First-principles data

* Pb8S3Se4Te in R3m: PBE0 theoretical E_gap 1.39 eV
* TiSi3C4 in P3m1, P = 2.5 GPa: DD-RSH-CAM theoretical E_gap 1.72 eV
* Cd2SnPbBi4 in I-4: DFT (LDA) theoretical E_gap 0.00 eV
* CaInAlGe2 in P3m1, at the lattice parameters of SrInAlGe2: DFT-HSE06 theoretical E_gap 0.00 eV
* ScAl5N6 in P31m, on the lattice of GaAl5N6: DFT-HSE06 theoretical E_gap 5.42 eV
* CsO3Cl in R3m: HSEsol theoretical E_gap 7.23 eV
* BaCaLi2P2 in P-3m1: DFT-HSE06 theoretical E_gap 1.39 eV
* TiTaNb2Mo4 in R-3m, on the lattice of TiTaW2Mo4: DFT-PBEsol theoretical E_gap 0.00 eV
* Mg3ZnO4 in Pmmm, -3% uniaxial strain along [010], other dimensions held: DFT-HSE06 theoretical E_gap 5.01 eV
* RbCN in Pmmn, at the lattice parameters of KCN: DFT-HSE06 theoretical E_gap 6.58 eV
* CsCdTlCl6 in P312, ε_biax = -1.5% in the (0001) plane: r²SCAN50+SOC theoretical E_gap 6.53 eV
* BaInAlGe2 in P3m1: HISS theoretical E_gap 0.00 eV